Computed values

HSE06 gives Cs1 S1 Se1 Y1 in #164 a theoretical band gap of 2.6 eV. r²SCAN gives Co6NiRh in P-6m2 a net moment of 1.5 μB per atom.